Q: What does PBE0-D3(BJ) give for the gas-phase reaction MoCl → Mo + Cl?
A: The length of the Mo-Cl bond to the dissociating ligand before dissociation is 2.288 Å, the total bond order to the leaving ligand (Wiberg-Mayer analysis) is 0.92, the relaxed stretching force constant of the bond being broken is 212 N/m, the sum of Bader atomic charges over the leaving ligand in the reactant is -0.62 e and the ΔE_elec for dissociation into unrelaxed fragments is 369 kJ mol⁻¹.